Calculated properties

Sn (space group Fmmm) by rev-vdW-DF2 (remark: doubtful) -> E − E(Pm-3m) 2.30 meV/atom
rhombohedral BaTiO₃ (space group R3m) by DFT (PBEsol) (remark: doubtful: it includes the strain energy of another functional's geometry) -> E − E(Pm-3m) -1.65 meV/atom
InWO3 (space group Pm-3m), started as R-3c by DFT (PBEsol) -> E − E(Pm-3m) -1.19 meV/atom
PbTiO₃ (space group P4/mbm) by MACE-MPA-0 (machine-learned potential) -> E − E(Pm-3m) 0.00 meV/atom